Relaxed structures from a DFT study of interstitial Li at the As core of the 30° Shockley partial in GaAs (F-43m)

They can include metastable forms and reference structures, such as a clean host or a free molecule. Learned potentials proposed many of the starting structures, and made any amorphous part.

The defect in the dipole's cell (As288Ga288Li, charge -3), relaxed in r2SCAN:
577
Lattice="21.4436 -19.6645 0.9696 20.3312 19.6645 -0.8532 0 0 16.0337" pbc="T T T"
Ga 12.501 6.922 -0.287
As 12.503 9.401 -0.343
Ga 28.739 10.254 -0.303
As 17.208 6.125 -0.175
As 24.166 6.123 -0.153
Ga 26.471 6.948 -0.211
As 19.496 9.387 -0.162
As 26.442 9.397 -0.22
Ga 14.834 10.21 -0.224
Ga 21.811 10.202 -0.161
As 14.854 12.672 -0.2
Ga 24.12 13.474 -0.166
As 21.927 2.846 -0.07
Ga 17.265 3.668 -0.109
Ga 24.227 3.671 -0.098
Ga 19.524 6.934 -0.147
As 21.808 12.652 -0.129
Ga 17.185 13.482 -0.131
As 24.133 15.916 -0.098
Ga 15.117 0.397 0.023
Ga 22.038 0.392 0.043
As 17.238 15.937 -0.046
Ga 19.571 16.764 -0.023
As 12.843 -0.429 0.084
Ga 12.931 -2.879 0.217
Ga 26.86 -2.866 0.245
As 10.651 -3.716 0.348
As 29.297 -6.947 0.421
Ga 10.697 -6.15 0.392
As 31.639 -3.589 0.403
Ga 31.624 -6.073 0.507
As 8.398 -6.981 0.576
Ga 6.101 -2.906 0.681
Ga 33.995 -2.807 0.864
Ga 3.987 0.295 0.865
As 6.238 -0.52 1.071
As 41.186 -0.436 1.111
Ga 38.913 0.408 1.165
As 34.154 -0.363 1.278
As 4.278 2.798 1.27
Ga 6.688 3.574 1.431
Ga 34.496 3.755 1.505
As 6.685 6.062 1.483
As 34.535 6.198 1.529
Ga 9.017 6.908 1.599
Ga 11.336 10.247 1.634
As 11.437 2.771 1.74
As 32.195 2.999 1.672
As 13.701 6.118 1.741
Ga 29.919 7.009 1.661
As 29.902 9.444 1.674
As 9.335 -0.506 1.849
Ga 13.737 3.65 1.818
Ga 27.686 3.682 1.848
As 27.633 6.137 1.785
Ga 16.024 6.935 1.814
As 16.008 9.396 1.793
As 22.972 9.386 1.839
Ga 18.331 10.207 1.84
Ga 25.282 10.209 1.794
As 25.272 12.652 1.821
As 18.448 2.851 1.914
As 25.391 2.852 1.911
Ga 20.755 3.664 1.922
As 20.693 6.118 1.864
Ga 23.003 6.936 1.852
As 18.34 12.664 1.874
Ga 20.663 13.481 1.887
Ga 23.023 16.766 1.938
As 30.041 -0.411 1.956
Ga 18.574 0.398 2.04
Ga 25.52 0.398 2.013
As 20.701 15.935 1.969
As 16.284 -0.418 2.051
As 23.224 -0.431 2.051
Ga 11.591 0.294 2.068
As 18.736 -16.792 2.216
Ga 21.058 -15.97 2.2
As 14.098 -3.691 2.232
As 21.046 -3.696 2.187
Ga 16.391 -2.87 2.178
Ga 23.357 -2.884 2.198
As 21.121 -13.513 2.272
Ga 16.51 -12.665 2.312
Ga 23.449 -12.708 2.303
As 16.51 -10.216 2.324
As 23.464 -10.248 2.315
Ga 18.821 -9.409 2.294
As 18.794 -6.958 2.265
As 25.776 -6.978 2.331
Ga 21.107 -6.15 2.263
Ga 14.152 -6.137 2.305
As 28.052 -3.688 2.294
Ga 30.37 -2.825 2.328
Ga 11.88 -9.408 2.411
Ga 25.792 -9.44 2.38
As 11.854 -6.968 2.389
Ga 28.097 -6.146 2.397
Ga 9.526 -2.855 2.377
Ga 32.165 0.659 2.375
As 30.46 -10.273 2.514
As 32.793 -6.939 2.547
Ga 7.246 -6.176 2.607
As 7.248 -3.754 2.646
Ga 35.134 -6.153 2.763
As 35.182 -3.694 2.846
Ga 37.539 -2.893 2.938
As 2.823 -0.431 2.926
Ga 0.548 0.405 3.028
Li 5.879 1.108 2.978
As 37.774 -0.439 3.152
Ga 35.498 0.368 3.245
As 7.929 2.758 3.545
As 35.622 2.857 3.459
Ga 33.384 7.018 3.547
As 10.203 6.1 3.641
Ga 10.26 3.626 3.689
Ga 31.09 3.857 3.686
As 31.059 6.271 3.671
Ga 12.524 6.944 3.722
As 12.51 9.416 3.667
Ga 28.746 10.232 3.703
As 28.849 2.863 3.84
As 17.205 6.123 3.834
Ga 26.474 6.952 3.795
As 19.498 9.388 3.846
As 26.442 9.398 3.787
Ga 14.838 10.224 3.785
Ga 21.814 10.206 3.848
As 14.85 12.686 3.811
Ga 24.131 13.478 3.842
Ga 8.4 0.229 3.929
As 14.949 2.85 3.857
As 21.926 2.845 3.937
Ga 17.261 3.666 3.898
Ga 24.226 3.667 3.91
As 24.17 6.121 3.853
Ga 19.522 6.934 3.861
As 21.815 12.657 3.88
Ga 17.182 13.487 3.882
As 24.154 15.926 3.912
Ga 15.105 0.395 4.039
Ga 22.051 0.392 4.041
Ga 28.914 0.381 3.981
As 17.228 15.942 3.973
Ga 19.56 16.769 3.99
As 12.829 -0.438 4.09
As 19.755 -0.423 4.054
As 26.632 -0.428 4.06
As 22.201 -16.798 4.198
Ga 17.589 -15.966 4.239
Ga 24.548 -15.99 4.226
As 17.567 -3.688 4.19
As 24.536 -3.709 4.229
Ga 12.939 -2.884 4.243
Ga 19.869 -2.875 4.175
As 17.652 -13.507 4.301
As 24.61 -13.527 4.309
Ga 19.968 -12.694 4.283
As 19.978 -10.236 4.298
Ga 15.35 -9.397 4.333
Ga 22.298 -9.431 4.313
As 15.321 -6.951 4.306
As 22.275 -6.973 4.28
Ga 24.596 -6.166 4.318
Ga 17.626 -6.138 4.264
Ga 26.849 -2.874 4.262
Ga 26.952 -12.733 4.42
As 26.969 -10.26 4.4
As 13.043 -10.207 4.405
As 29.301 -6.947 4.428
Ga 10.7 -6.169 4.409
As 10.664 -3.738 4.358
As 31.655 -3.589 4.407
Ga 29.298 -9.426 4.494
Ga 31.629 -6.074 4.513
As 8.401 -7 4.581
Ga 6.136 -2.91 4.693
Ga 34.034 -2.846 4.857
Ga 32.25 0.655 4.859
As 6.252 -0.47 5.036
Ga 3.967 0.379 4.992
As 41.149 -0.43 5.131
Ga 38.866 0.408 5.202
As 34.368 -0.43 5.274
As 4.284 2.852 5.257
Ga 6.68 3.645 5.46
Ga 34.516 3.762 5.479
As 6.671 6.112 5.475
As 34.542 6.202 5.529
As 32.233 2.981 5.635
Ga 9.013 6.912 5.617
Ga 11.336 10.249 5.646
Ga 29.914 7.019 5.703
As 29.9 9.45 5.7
As 11.454 2.822 5.763
Ga 13.762 3.668 5.837
Ga 27.678 3.687 5.827
As 13.707 6.13 5.754
As 27.629 6.141 5.794
Ga 16.029 6.941 5.825
As 16.01 9.399 5.799
As 22.973 9.386 5.847
Ga 18.334 10.207 5.848
Ga 25.283 10.209 5.804
As 25.273 12.653 5.833
As 18.449 2.851 5.922
As 25.385 2.852 5.92
Ga 20.755 3.664 5.93
As 20.694 6.118 5.871
Ga 23.004 6.936 5.857
As 18.343 12.661 5.88
Ga 20.664 13.479 5.895
Ga 23.026 16.751 5.944
As 30.242 -0.353 5.951
Ga 18.585 0.398 6.043
Ga 25.484 0.398 6.047
As 20.702 15.931 5.971
As 9.421 -0.468 6.09
As 16.296 -0.419 6.054
As 23.198 -0.433 6.07
Ga 11.686 0.381 6.095
As 18.729 -16.792 6.23
Ga 21.057 -15.972 6.216
As 14.11 -3.699 6.244
As 21.041 -3.697 6.196
Ga 16.399 -2.871 6.186
Ga 23.351 -2.885 6.208
As 21.121 -13.514 6.283
Ga 16.515 -12.662 6.316
Ga 23.453 -12.71 6.316
As 16.51 -10.214 6.331
As 23.468 -10.248 6.326
Ga 18.821 -9.408 6.302
As 18.792 -6.957 6.273
As 25.786 -6.978 6.341
Ga 14.157 -6.144 6.315
Ga 21.104 -6.15 6.272
As 28.075 -3.669 6.298
Ga 30.399 -2.788 6.327
Ga 11.882 -9.412 6.425
Ga 25.8 -9.447 6.394
As 11.86 -6.976 6.403
Ga 28.108 -6.134 6.403
Ga 9.51 -2.911 6.362
As 30.462 -10.27 6.526
As 32.791 -6.937 6.559
Ga 7.25 -6.185 6.608
As 7.237 -3.76 6.667
Ga 35.129 -6.15 6.783
As 35.168 -3.69 6.881
Ga 37.519 -2.881 6.958
As 2.813 -0.451 6.958
Ga 0.553 0.405 7.02
As 37.692 -0.42 7.198
Ga 7.381 0.287 7.229
Ga 35.404 0.447 7.33
As 7.811 2.756 7.47
As 35.603 2.907 7.478
Ga 33.383 6.999 7.554
Ga 10.186 3.553 7.714
Ga 31.091 3.735 7.673
As 10.178 6.053 7.651
As 31.08 6.185 7.669
Ga 12.5 6.922 7.733
As 12.502 9.401 7.675
Ga 28.739 10.255 7.714
As 28.82 2.884 7.839
As 17.209 6.125 7.843
Ga 26.471 6.948 7.806
As 26.443 9.397 7.797
Ga 14.834 10.21 7.794
As 14.853 12.672 7.817
Ga 28.998 0.439 7.914
As 21.927 2.846 7.947
As 14.959 2.852 7.87
Ga 17.267 3.669 7.909
Ga 24.227 3.671 7.919
As 24.166 6.123 7.863
Ga 19.524 6.934 7.87
As 19.496 9.388 7.855
Ga 21.812 10.203 7.857
As 21.81 12.652 7.889
Ga 17.185 13.482 7.886
Ga 24.123 13.476 7.854
As 24.146 15.914 7.924
As 26.699 -0.416 8.035
Ga 15.126 0.397 8.042
As 17.237 15.937 7.971
Ga 19.569 16.765 7.996
As 12.854 -0.428 8.11
As 19.745 -0.424 8.069
Ga 22.038 0.391 8.059
As 22.217 -16.8 8.205
As 17.566 -3.69 8.202
As 24.544 -3.7 8.233
Ga 12.932 -2.88 8.236
Ga 19.867 -2.877 8.187
Ga 17.588 -15.96 8.252
Ga 24.572 -16 8.257
As 17.649 -13.501 8.311
As 24.617 -13.535 8.321
Ga 19.966 -12.691 8.292
As 19.979 -10.234 8.306
Ga 15.348 -9.404 8.343
Ga 22.299 -9.426 8.32
As 15.319 -6.957 8.318
As 22.278 -6.968 8.286
Ga 24.599 -6.158 8.321
Ga 17.624 -6.141 8.274
Ga 26.86 -2.865 8.261
As 26.972 -10.274 8.42
As 13.042 -10.223 8.415
As 29.297 -6.947 8.437
Ga 10.7 -6.154 8.411
As 10.655 -3.723 8.374
As 31.639 -3.589 8.419
Ga 26.964 -12.754 8.452
Ga 29.295 -9.425 8.503
Ga 31.623 -6.073 8.524
As 8.398 -6.981 8.594
Ga 6.104 -2.858 8.693
Ga 33.994 -2.807 8.88
Ga 4.041 0.331 8.963
As 41.178 -0.435 9.126
As 6.269 -0.499 9.2
Ga 38.908 0.409 9.18
As 34.153 -0.363 9.292
As 4.273 2.805 9.285
Ga 6.669 3.522 9.489
Ga 34.496 3.755 9.521
As 6.683 6.035 9.502
As 34.535 6.198 9.546
Ga 9.004 6.904 9.62
As 32.195 2.999 9.69
Ga 29.919 7.009 9.678
As 29.901 9.444 9.691
Ga 11.334 10.247 9.652
As 9.354 -0.513 9.848
As 11.434 2.777 9.77
Ga 13.733 3.651 9.837
As 13.702 6.119 9.759
As 27.633 6.137 9.802
Ga 16.023 6.936 9.831
As 16.008 9.396 9.81
Ga 25.282 10.209 9.811
As 25.275 12.65 9.838
As 18.449 2.851 9.931
As 25.39 2.852 9.928
Ga 20.755 3.665 9.939
Ga 27.686 3.682 9.865
As 20.694 6.118 9.881
Ga 23.003 6.936 9.869
As 22.972 9.385 9.856
Ga 18.331 10.208 9.857
As 18.34 12.663 9.891
Ga 20.662 13.482 9.904
As 30.04 -0.411 9.973
Ga 25.521 0.398 10.029
As 20.702 15.934 9.986
Ga 23.024 16.768 9.953
As 16.288 -0.418 10.069
As 23.224 -0.431 10.068
Ga 11.596 0.3 10.093
Ga 18.577 0.398 10.058
As 18.736 -16.792 10.233
Ga 21.061 -15.973 10.217
As 14.099 -3.691 10.25
As 21.046 -3.696 10.205
Ga 16.391 -2.87 10.195
Ga 23.357 -2.884 10.215
As 21.122 -13.514 10.288
Ga 16.511 -12.666 10.329
Ga 23.45 -12.707 10.318
As 16.51 -10.217 10.341
As 23.465 -10.247 10.331
Ga 18.822 -9.41 10.311
As 18.794 -6.958 10.282
As 25.776 -6.977 10.347
Ga 21.107 -6.151 10.28
Ga 14.153 -6.137 10.322
As 28.051 -3.687 10.311
Ga 30.37 -2.825 10.345
Ga 11.881 -9.409 10.428
Ga 25.793 -9.439 10.396
As 11.856 -6.971 10.407
Ga 28.097 -6.145 10.413
Ga 9.516 -2.854 10.398
Ga 32.165 0.658 10.391
As 30.458 -10.275 10.531
As 32.792 -6.939 10.564
Ga 7.247 -6.169 10.624
As 7.238 -3.75 10.659
Ga 35.133 -6.152 10.779
As 35.18 -3.693 10.863
As 2.803 -0.433 10.942
Ga 37.536 -2.894 10.955
Ga 0.539 0.403 11.044
As 37.767 -0.439 11.166
Ga 35.494 0.368 11.261
As 35.622 2.858 11.476
As 7.916 2.753 11.553
Ga 33.384 7.018 11.564
Ga 10.22 3.627 11.708
Ga 31.089 3.857 11.703
As 10.205 6.103 11.655
As 31.059 6.271 11.688
Ga 12.521 6.946 11.737
As 12.511 9.418 11.683
Ga 28.746 10.234 11.72
Ga 8.273 0.268 11.842
Ga 26.474 6.952 11.812
As 26.442 9.397 11.805
Ga 14.838 10.225 11.802
As 14.849 12.686 11.828
As 14.949 2.85 11.873
As 28.848 2.863 11.857
Ga 17.26 3.667 11.915
Ga 24.226 3.667 11.927
As 17.205 6.123 11.851
As 24.17 6.12 11.87
Ga 19.522 6.934 11.878
As 19.497 9.388 11.863
Ga 21.814 10.206 11.864
As 21.815 12.657 11.896
Ga 17.181 13.487 11.898
Ga 24.131 13.479 11.856
As 24.157 15.924 11.925
Ga 28.914 0.381 11.998
As 21.926 2.845 11.954
As 17.226 15.942 11.99
Ga 19.557 16.769 12.005
As 12.834 -0.435 12.11
As 19.755 -0.423 12.072
As 26.631 -0.428 12.077
Ga 15.107 0.395 12.056
Ga 22.052 0.392 12.058
As 22.203 -16.8 12.215
Ga 24.554 -15.991 12.239
As 17.567 -3.688 12.207
As 24.536 -3.709 12.246
Ga 19.869 -2.875 12.192
Ga 17.589 -15.966 12.255
As 17.652 -13.507 12.318
As 24.61 -13.527 12.324
Ga 19.969 -12.695 12.299
As 19.978 -10.237 12.315
Ga 22.299 -9.433 12.331
As 15.321 -6.951 12.323
As 22.275 -6.975 12.298
Ga 24.596 -6.166 12.335
Ga 17.626 -6.138 12.281
Ga 12.935 -2.881 12.258
Ga 26.849 -2.874 12.279
Ga 26.955 -12.735 12.427
As 26.969 -10.261 12.415
As 13.043 -10.207 12.423
Ga 15.35 -9.397 12.35
As 29.301 -6.946 12.444
Ga 10.7 -6.167 12.426
As 10.662 -3.738 12.375
As 31.654 -3.589 12.424
Ga 29.297 -9.425 12.509
Ga 31.629 -6.074 12.53
As 8.401 -6.998 12.597
Ga 6.136 -2.892 12.711
Ga 34.033 -2.847 12.875
Ga 4.003 0.408 12.929
Ga 32.249 0.653 12.875
As 6.241 -0.454 13.008
As 41.132 -0.43 13.143
Ga 38.854 0.408 13.218
As 34.367 -0.431 13.291
As 4.288 2.856 13.267
Ga 6.674 3.642 13.456
Ga 34.515 3.761 13.496
As 6.673 6.111 13.484
As 34.542 6.202 13.546
Ga 9.013 6.916 13.627
As 32.232 2.979 13.651
Ga 29.914 7.018 13.72
As 29.9 9.45 13.717
Ga 11.336 10.251 13.662
As 11.451 2.822 13.767
Ga 27.678 3.687 13.844
As 13.706 6.129 13.768
As 27.629 6.141 13.811
Ga 16.027 6.941 13.841
As 16.009 9.399 13.815
Ga 25.283 10.209 13.82
As 25.272 12.653 13.848
As 18.448 2.851 13.938
As 25.384 2.852 13.937
Ga 13.756 3.666 13.851
Ga 20.755 3.664 13.947
As 20.694 6.118 13.888
Ga 23.004 6.936 13.874
As 22.972 9.386 13.863
Ga 18.333 10.206 13.865
As 18.342 12.66 13.896
Ga 20.663 13.479 13.909
Ga 23.023 16.757 13.946
As 9.405 -0.465 14.019
As 30.241 -0.353 13.968
As 20.701 15.93 13.986
As 16.295 -0.419 14.072
As 23.199 -0.433 14.088
Ga 11.661 0.379 14.102
Ga 18.583 0.398 14.062
Ga 25.484 0.398 14.064
As 18.727 -16.792 14.248
Ga 21.056 -15.974 14.228
As 21.041 -3.697 14.214
Ga 16.397 -2.87 14.203
Ga 23.351 -2.885 14.225
As 21.121 -13.515 14.3
Ga 16.515 -12.662 14.333
Ga 23.455 -12.716 14.331
As 23.469 -10.252 14.344
As 16.51 -10.214 14.348
Ga 18.821 -9.408 14.319
As 18.792 -6.957 14.29
Ga 21.104 -6.15 14.289
Ga 14.156 -6.143 14.331
As 14.108 -3.698 14.259
As 28.075 -3.669 14.316
Ga 30.398 -2.788 14.344
Ga 11.882 -9.411 14.443
Ga 25.8 -9.447 14.408
As 11.859 -6.975 14.42
As 25.786 -6.979 14.357
Ga 28.108 -6.134 14.419
Ga 9.507 -2.887 14.371
As 30.462 -10.267 14.542
As 32.791 -6.936 14.576
Ga 7.249 -6.184 14.623
As 7.238 -3.758 14.679
Ga 35.13 -6.15 14.8
As 35.168 -3.69 14.899
As 2.795 -0.442 14.894
Ga 37.519 -2.881 14.975
Ga 0.539 0.404 15.027
As 37.691 -0.42 15.219
Ga 7.376 0.289 15.156
Ga 35.403 0.448 15.349
As 7.813 2.753 15.467
As 35.602 2.907 15.495
Ga 33.383 6.999 15.572
Ga 10.187 3.553 15.716
Ga 31.091 3.735 15.689
As 10.179 6.054 15.662
As 31.08 6.184 15.686
Ga 28.997 0.439 15.931
As 14.957 2.851 15.884
As 28.82 2.884 15.856
As 19.745 -0.424 16.087
As 26.699 -0.416 16.053
As 22.212 -16.803 16.224
Ga 24.568 -16.008 16.242
As 17.565 -3.69 16.219
As 24.544 -3.701 16.25
Ga 19.867 -2.877 16.203
Ga 17.587 -15.96 16.269
As 17.649 -13.501 16.328
As 24.617 -13.542 16.344
Ga 19.966 -12.691 16.308
As 19.979 -10.234 16.323
Ga 22.299 -9.427 16.337
As 15.319 -6.957 16.335
As 22.278 -6.969 16.303
Ga 24.6 -6.159 16.338
Ga 17.623 -6.141 16.291
As 26.971 -10.272 16.436
As 13.042 -10.222 16.432
Ga 15.348 -9.404 16.36
Ga 26.962 -12.752 16.453
Ga 29.296 -9.424 16.518
